Computed values

C₅MoTa₂Zr₂ (space group Imm2), (010) face, 6.8 Å thin film by HSE06 => work function 3.38 eV
Zr6RhAs2 (space group P31m), neutral As-on-Zr antisite (14-fold site), 27-atom cell by vdW-DF2 => density of states within about 0.4 eV of the Fermi level 0.744 states/eV per atom